ZrGeTe<sub>4</sub> (Cmc2<sub>1</sub>, no. 36)
functional: r2SCAN+D4
lattice contribution to the thermal conductivity along a at 300 K (Boltzmann transport, r2SCAN functional): 7.61 W/m·K
κ<sub>L</sub> along b at 300 K (r2SCAN, phonon BTE): 0.83 W/m·K
c-axis lattice thermal conductivity at 300 K from the Boltzmann transport equation with r2SCAN: 2.64 W/m·K
proportion of heat-carrying phonon scattering due to four-phonon interactions in an r2SCAN BTE calculation at 300 K: 4.9 %
phonon mean free path at which the normalized cumulative κ<sub>L</sub> reaches 0.5 (BTE with r2SCAN, T = 300 K): 51.1 nm
isotopically pure average lattice thermal conductivity at 300 K (r2SCAN, BTE): 3.77 W/m·K

α-dimagnesium silicate
functional: r2SCAN meta-GGA
lattice contribution to the thermal conductivity along a at 300 K (Boltzmann transport, r2SCAN functional): 6.54 W/m·K
κ<sub>L</sub> along b at 300 K (r2SCAN, phonon BTE): 12.09 W/m·K
c-axis lattice thermal conductivity at 300 K from the Boltzmann transport equation with r2SCAN: 13.97 W/m·K
phonon mean free path at which the normalized cumulative κ<sub>L</sub> reaches 0.5 (BTE with r2SCAN, T = 300 K): 30.0 nm
isotopically pure average lattice thermal conductivity at 300 K (r2SCAN, BTE): 11.07 W/m·K
proportion of heat-carrying phonon scattering due to four-phonon interactions in an r2SCAN BTE calculation at 300 K: 4.0 %
measured: thermal conductivity 5.573 W/(m K) (forsterite), thermal conductivity 5.12 W/(m K) (forsterite, average over directions)

ordered Mg<sub>0.25</sub>Zn<sub>0.75</sub>O (Cm, no. 8)
functional: r2SCAN meta-GGA
lattice contribution to the thermal conductivity along a at 300 K (Boltzmann transport, r2SCAN functional): 26.59 W/m·K
κ<sub>L</sub> along b at 300 K (r2SCAN, phonon BTE): 31.93 W/m·K
c-axis lattice thermal conductivity at 300 K from the Boltzmann transport equation with r2SCAN: 26.35 W/m·K
phonon mean free path at which the normalized cumulative κ<sub>L</sub> reaches 0.5 (BTE with r2SCAN, T = 300 K): 117.8 nm
isotopically pure average lattice thermal conductivity at 300 K (r2SCAN, BTE): 30.49 W/m·K
proportion of heat-carrying phonon scattering due to four-phonon interactions in an r2SCAN BTE calculation at 300 K: 8.3 %

brownmillerite Sr2In2O5 (Ima2)
functional: r2SCAN meta-GGA
lattice contribution to the thermal conductivity along a at 300 K (Boltzmann transport, r2SCAN functional): 2.37 W/m·K
κ<sub>L</sub> along b at 300 K (r2SCAN, phonon BTE): 2.50 W/m·K
c-axis lattice thermal conductivity at 300 K from the Boltzmann transport equation with r2SCAN: 2.61 W/m·K
phonon mean free path at which the normalized cumulative κ<sub>L</sub> reaches 0.5 (BTE with r2SCAN, T = 300 K): 29.3 nm
isotopically pure average lattice thermal conductivity at 300 K (r2SCAN, BTE): 2.50 W/m·K
proportion of heat-carrying phonon scattering due to four-phonon interactions in an r2SCAN BTE calculation at 300 K: 8.3 %

wurtzstannite CZGeS
functional: r2SCAN meta-GGA
lattice contribution to the thermal conductivity along a at 300 K (Boltzmann transport, r2SCAN functional): 8.95 W/m·K
κ<sub>L</sub> along b at 300 K (r2SCAN, phonon BTE): 7.65 W/m·K
c-axis lattice thermal conductivity at 300 K from the Boltzmann transport equation with r2SCAN: 9.29 W/m·K
phonon mean free path at which the normalized cumulative κ<sub>L</sub> reaches 0.5 (BTE with r2SCAN, T = 300 K): 176.5 nm
isotopically pure average lattice thermal conductivity at 300 K (r2SCAN, BTE): 8.72 W/m·K
proportion of heat-carrying phonon scattering due to four-phonon interactions in an r2SCAN BTE calculation at 300 K: 13.0 %

CoLaN<sub>3</sub> (C2/m, no. 12)
functional: r2SCAN meta-GGA
lattice contribution to the thermal conductivity along a at 300 K (Boltzmann transport, r2SCAN functional): 4.00 W/m·K
κ<sub>L</sub> along b at 300 K (r2SCAN, phonon BTE): 2.29 W/m·K
c-axis lattice thermal conductivity at 300 K from the Boltzmann transport equation with r2SCAN: 2.49 W/m·K
phonon mean free path at which the normalized cumulative κ<sub>L</sub> reaches 0.5 (BTE with r2SCAN, T = 300 K): 24.1 nm
isotopically pure average lattice thermal conductivity at 300 K (r2SCAN, BTE): 2.93 W/m·K
proportion of heat-carrying phonon scattering due to four-phonon interactions in an r2SCAN BTE calculation at 300 K: 24.0 %

scheelite-type lutetium vanadate
functional: r2SCAN meta-GGA
lattice contribution to the thermal conductivity along a at 300 K (Boltzmann transport, r2SCAN functional): 6.73 W/m·K
κ<sub>L</sub> along b at 300 K (r2SCAN, phonon BTE): 6.73 W/m·K
c-axis lattice thermal conductivity at 300 K from the Boltzmann transport equation with r2SCAN: 5.42 W/m·K
phonon mean free path at which the normalized cumulative κ<sub>L</sub> reaches 0.5 (BTE with r2SCAN, T = 300 K): 34.2 nm
isotopically pure average lattice thermal conductivity at 300 K (r2SCAN, BTE): 6.30 W/m·K
proportion of heat-carrying phonon scattering due to four-phonon interactions in an r2SCAN BTE calculation at 300 K: 2.8 %
measured: LuVO4 (I41/amd): thermal conductivity 7.5 W/(m K) (single crystal, along a, undoped, approximate literature average), thermal conductivity 8 W/(m K) (single crystal, along c, undoped, approximate literature average)

InAg<sub>2</sub>BS<sub>4</sub> (I-4, no. 82)
functional: r2SCAN meta-GGA
lattice contribution to the thermal conductivity along a at 300 K (Boltzmann transport, r2SCAN functional): 0.71 W/m·K
κ<sub>L</sub> along b at 300 K (r2SCAN, phonon BTE): 0.71 W/m·K
c-axis lattice thermal conductivity at 300 K from the Boltzmann transport equation with r2SCAN: 0.48 W/m·K
phonon mean free path at which the normalized cumulative κ<sub>L</sub> reaches 0.5 (BTE with r2SCAN, T = 300 K): 3.9 nm
isotopically pure average lattice thermal conductivity at 300 K (r2SCAN, BTE): 0.64 W/m·K
proportion of heat-carrying phonon scattering due to four-phonon interactions in an r2SCAN BTE calculation at 300 K: 29.0 %

MgIn10O16 (R3m)
functional: r2SCAN meta-GGA
lattice contribution to the thermal conductivity along a at 300 K (Boltzmann transport, r2SCAN functional): 7.93 W/m·K
κ<sub>L</sub> along b at 300 K (r2SCAN, phonon BTE): 7.93 W/m·K
c-axis lattice thermal conductivity at 300 K from the Boltzmann transport equation with r2SCAN: 5.78 W/m·K
phonon mean free path at which the normalized cumulative κ<sub>L</sub> reaches 0.5 (BTE with r2SCAN, T = 300 K): 86.2 nm
isotopically pure average lattice thermal conductivity at 300 K (r2SCAN, BTE): 7.22 W/m·K
proportion of heat-carrying phonon scattering due to four-phonon interactions in an r2SCAN BTE calculation at 300 K: 4.0 %

WCdN<sub>2</sub> (P6<sub>3</sub>/mmc, no. 194)
functional: r2SCAN meta-GGA
remark: without scattering by electrons; metallic, and in good metals electrons carry most of the heat; the lattice part leaves out scattering by electrons, so may be too high
lattice contribution to the thermal conductivity along a at 300 K (Boltzmann transport, r2SCAN functional): 23.60 W/m·K
κ<sub>L</sub> along b at 300 K (r2SCAN, phonon BTE): 23.60 W/m·K
c-axis lattice thermal conductivity at 300 K from the Boltzmann transport equation with r2SCAN: 3.15 W/m·K
isotopically pure average lattice thermal conductivity at 300 K (r2SCAN, BTE): 17.51 W/m·K
max. principal κ<sub>L</sub> (300 K, BTE, r2SCAN): 23.60 W/m·K

AgSrO<sub>2</sub> (C2/m, no. 12)
functional: r2SCAN meta-GGA
lattice contribution to the thermal conductivity along a at 300 K (Boltzmann transport, r2SCAN functional): 6.53 W/m·K
κ<sub>L</sub> along b at 300 K (r2SCAN, phonon BTE): 5.06 W/m·K
c-axis lattice thermal conductivity at 300 K from the Boltzmann transport equation with r2SCAN: 5.03 W/m·K
phonon mean free path at which the normalized cumulative κ<sub>L</sub> reaches 0.5 (BTE with r2SCAN, T = 300 K): 17.8 nm
isotopically pure average lattice thermal conductivity at 300 K (r2SCAN, BTE): 5.58 W/m·K
proportion of heat-carrying phonon scattering due to four-phonon interactions in an r2SCAN BTE calculation at 300 K: 7.8 %

Cd2Sn2Sb3P (C2)
functional: r2SCAN+rVV10
remark: without scattering by electrons
lattice contribution to the thermal conductivity along a at 300 K (Boltzmann transport, r2SCAN functional): 4.36 W/m·K
κ<sub>L</sub> along b at 300 K (r2SCAN, phonon BTE): 4.49 W/m·K
c-axis lattice thermal conductivity at 300 K from the Boltzmann transport equation with r2SCAN: 4.34 W/m·K
isotopically pure average lattice thermal conductivity at 300 K (r2SCAN, BTE): 4.43 W/m·K
max. principal κ<sub>L</sub> (300 K, BTE, r2SCAN): 4.49 W/m·K

PtZr<sub>3</sub>C (Cmcm, no. 63)
functional: r2SCAN meta-GGA
remark: without scattering by electrons; metallic, and in good metals electrons carry most of the heat; the lattice part leaves out scattering by electrons, so may be too high
lattice contribution to the thermal conductivity along a at 300 K (Boltzmann transport, r2SCAN functional): 6.92 W/m·K
κ<sub>L</sub> along b at 300 K (r2SCAN, phonon BTE): 4.25 W/m·K
c-axis lattice thermal conductivity at 300 K from the Boltzmann transport equation with r2SCAN: 5.64 W/m·K
isotopically pure average lattice thermal conductivity at 300 K (r2SCAN, BTE): 5.81 W/m·K
max. principal κ<sub>L</sub> (300 K, BTE, r2SCAN): 6.92 W/m·K

LaKTe<sub>2</sub> (R-3m, no. 166)
functional: r2SCAN meta-GGA
lattice contribution to the thermal conductivity along a at 300 K (Boltzmann transport, r2SCAN functional): 3.22 W/m·K
κ<sub>L</sub> along b at 300 K (r2SCAN, phonon BTE): 3.22 W/m·K
c-axis lattice thermal conductivity at 300 K from the Boltzmann transport equation with r2SCAN: 1.42 W/m·K
phonon mean free path at which the normalized cumulative κ<sub>L</sub> reaches 0.5 (BTE with r2SCAN, T = 300 K): 21.2 nm
isotopically pure average lattice thermal conductivity at 300 K (r2SCAN, BTE): 2.66 W/m·K
proportion of heat-carrying phonon scattering due to four-phonon interactions in an r2SCAN BTE calculation at 300 K: 14.3 %

Sr2ScGaO5 (Ima2)
functional: r2SCAN meta-GGA
lattice contribution to the thermal conductivity along a at 300 K (Boltzmann transport, r2SCAN functional): 3.04 W/m·K
κ<sub>L</sub> along b at 300 K (r2SCAN, phonon BTE): 3.16 W/m·K
c-axis lattice thermal conductivity at 300 K from the Boltzmann transport equation with r2SCAN: 3.18 W/m·K
phonon mean free path at which the normalized cumulative κ<sub>L</sub> reaches 0.5 (BTE with r2SCAN, T = 300 K): 31.1 nm
isotopically pure average lattice thermal conductivity at 300 K (r2SCAN, BTE): 3.13 W/m·K
proportion of heat-carrying phonon scattering due to four-phonon interactions in an r2SCAN BTE calculation at 300 K: 10.1 %

AlBa<sub>3</sub>P<sub>3</sub> (Cmce, no. 64)
functional: r2SCAN+rVV10
lattice contribution to the thermal conductivity along a at 300 K (Boltzmann transport, r2SCAN functional): 1.37 W/m·K
κ<sub>L</sub> along b at 300 K (r2SCAN, phonon BTE): 1.56 W/m·K
c-axis lattice thermal conductivity at 300 K from the Boltzmann transport equation with r2SCAN: 1.65 W/m·K
phonon mean free path at which the normalized cumulative κ<sub>L</sub> reaches 0.5 (BTE with r2SCAN, T = 300 K): 40.0 nm
isotopically pure average lattice thermal conductivity at 300 K (r2SCAN, BTE): 1.53 W/m·K
proportion of heat-carrying phonon scattering due to four-phonon interactions in an r2SCAN BTE calculation at 300 K: 6.3 %

SnIn<sub>2</sub>MgAs<sub>4</sub> (I-42m, no. 121)
functional: r2SCAN+rVV10
lattice contribution to the thermal conductivity along a at 300 K (Boltzmann transport, r2SCAN functional): 12.61 W/m·K
κ<sub>L</sub> along b at 300 K (r2SCAN, phonon BTE): 12.61 W/m·K
c-axis lattice thermal conductivity at 300 K from the Boltzmann transport equation with r2SCAN: 12.49 W/m·K
phonon mean free path at which the normalized cumulative κ<sub>L</sub> reaches 0.5 (BTE with r2SCAN, T = 300 K): 269.9 nm
isotopically pure average lattice thermal conductivity at 300 K (r2SCAN, BTE): 12.67 W/m·K
proportion of heat-carrying phonon scattering due to four-phonon interactions in an r2SCAN BTE calculation at 300 K: 13.8 %

GaYBa<sub>2</sub>Te<sub>5</sub> (Cmc2<sub>1</sub>, no. 36)
functional: r2SCAN+rVV10
lattice contribution to the thermal conductivity along a at 300 K (Boltzmann transport, r2SCAN functional): 2.59 W/m·K
κ<sub>L</sub> along b at 300 K (r2SCAN, phonon BTE): 0.64 W/m·K
c-axis lattice thermal conductivity at 300 K from the Boltzmann transport equation with r2SCAN: 0.93 W/m·K
phonon mean free path at which the normalized cumulative κ<sub>L</sub> reaches 0.5 (BTE with r2SCAN, T = 300 K): 22.5 nm
isotopically pure average lattice thermal conductivity at 300 K (r2SCAN, BTE): 1.40 W/m·K
proportion of heat-carrying phonon scattering due to four-phonon interactions in an r2SCAN BTE calculation at 300 K: 7.9 %

ZnInPSe (R3m)
functional: r2SCAN+rVV10
lattice contribution to the thermal conductivity along a at 300 K (Boltzmann transport, r2SCAN functional): 16.43 W/m·K
κ<sub>L</sub> along b at 300 K (r2SCAN, phonon BTE): 16.43 W/m·K
c-axis lattice thermal conductivity at 300 K from the Boltzmann transport equation with r2SCAN: 14.31 W/m·K
phonon mean free path at which the normalized cumulative κ<sub>L</sub> reaches 0.5 (BTE with r2SCAN, T = 300 K): 104.9 nm
isotopically pure average lattice thermal conductivity at 300 K (r2SCAN, BTE): 16.38 W/m·K
proportion of heat-carrying phonon scattering due to four-phonon interactions in an r2SCAN BTE calculation at 300 K: 18.2 %

Sc<sub>2</sub>SrS<sub>4</sub> (Pnma, no. 62)
functional: r2SCAN+rVV10
lattice contribution to the thermal conductivity along a at 300 K (Boltzmann transport, r2SCAN functional): 3.11 W/m·K
κ<sub>L</sub> along b at 300 K (r2SCAN, phonon BTE): 6.51 W/m·K
c-axis lattice thermal conductivity at 300 K from the Boltzmann transport equation with r2SCAN: 3.01 W/m·K
phonon mean free path at which the normalized cumulative κ<sub>L</sub> reaches 0.5 (BTE with r2SCAN, T = 300 K): 26.8 nm
isotopically pure average lattice thermal conductivity at 300 K (r2SCAN, BTE): 4.24 W/m·K
proportion of heat-carrying phonon scattering due to four-phonon interactions in an r2SCAN BTE calculation at 300 K: 5.2 %

MgCdS2 (P-4m2)
functional: r2SCAN+rVV10
lattice contribution to the thermal conductivity along a at 300 K (Boltzmann transport, r2SCAN functional): 12.38 W/m·K
κ<sub>L</sub> along b at 300 K (r2SCAN, phonon BTE): 12.38 W/m·K
c-axis lattice thermal conductivity at 300 K from the Boltzmann transport equation with r2SCAN: 8.99 W/m·K
phonon mean free path at which the normalized cumulative κ<sub>L</sub> reaches 0.5 (BTE with r2SCAN, T = 300 K): 82.6 nm
isotopically pure average lattice thermal conductivity at 300 K (r2SCAN, BTE): 11.58 W/m·K
proportion of heat-carrying phonon scattering due to four-phonon interactions in an r2SCAN BTE calculation at 300 K: 15.4 %

Cr<sub>3</sub>ScMg<sub>2</sub>Se<sub>8</sub> (R-3m, no. 166)
functional: r2SCAN meta-GGA
remark: without scattering by spins
lattice contribution to the thermal conductivity along a at 300 K (Boltzmann transport, r2SCAN functional): 9.12 W/m·K
κ<sub>L</sub> along b at 300 K (r2SCAN, phonon BTE): 9.12 W/m·K
c-axis lattice thermal conductivity at 300 K from the Boltzmann transport equation with r2SCAN: 9.76 W/m·K
isotopically pure average lattice thermal conductivity at 300 K (r2SCAN, BTE): 9.56 W/m·K
max. principal κ<sub>L</sub> (300 K, BTE, r2SCAN): 9.76 W/m·K

monoclinic gadolinium orthoniobate
functional: r2SCAN meta-GGA
remark: without scattering by spins
lattice contribution to the thermal conductivity along a at 300 K (Boltzmann transport, r2SCAN functional): 4.90 W/m·K
κ<sub>L</sub> along b at 300 K (r2SCAN, phonon BTE): 3.85 W/m·K
c-axis lattice thermal conductivity at 300 K from the Boltzmann transport equation with r2SCAN: 4.95 W/m·K
isotopically pure average lattice thermal conductivity at 300 K (r2SCAN, BTE): 4.65 W/m·K
max. principal κ<sub>L</sub> (300 K, BTE, r2SCAN): 5.18 W/m·K

AlInAg<sub>2</sub>Se<sub>4</sub> (I-4, no. 82)
functional: r2SCAN meta-GGA
lattice contribution to the thermal conductivity along a at 300 K (Boltzmann transport, r2SCAN functional): 0.69 W/m·K
κ<sub>L</sub> along b at 300 K (r2SCAN, phonon BTE): 0.69 W/m·K
c-axis lattice thermal conductivity at 300 K from the Boltzmann transport equation with r2SCAN: 0.60 W/m·K
phonon mean free path at which the normalized cumulative κ<sub>L</sub> reaches 0.5 (BTE with r2SCAN, T = 300 K): 21.7 nm
isotopically pure average lattice thermal conductivity at 300 K (r2SCAN, BTE): 0.66 W/m·K
proportion of heat-carrying phonon scattering due to four-phonon interactions in an r2SCAN BTE calculation at 300 K: 35.9 %